Calculations on the step AlCl3* + CuI* → AlCl3I* + Cu* on θ-CuAl2(101) terminated by Al/Cu with harmonic transition-state theory on optB88-vdW//rev-vdW-DF2 (remark: the same calculation in rev-vdW-DF2 missed its lab check on barriers; only an estimate, as no saddle converged; further bonds break past the saddle) yield a log10 of the forward rate coefficient in s⁻¹ per surface site at 200 °C, for unit coverages of the reactants of 4.6, a log10 of the forward rate coefficient in s⁻¹ per surface site at 300 °C, for unit coverages of the reactants of 6.0, a log10 of the forward rate coefficient in s⁻¹ per surface site at 400 °C, for unit coverages of the reactants of 7.0 and a log10(k_rev/s⁻¹) at 300 °C, per site at unit coverages of 11.1. With harmonic transition-state theory on optB88-vdW//rev-vdW-DF2, we obtain for Hacac* → acac* + H* on the Rh(100) surface (Hacac: acetylacetone (enol), acac: acetylacetonate) (remark: the same calculation in rev-vdW-DF2 missed its lab check on barriers) a log10 kf(200 °C) in s⁻¹ of 5.3, a log10 kf(300 °C) in s⁻¹ of 6.7, a log10 kf(400 °C) in s⁻¹ of 7.8, a log10(k_rev/s⁻¹) at 300 °C, per site at unit coverages of 5.1 and a log10 of the reactive sticking coefficient at 300 °C of 0.0.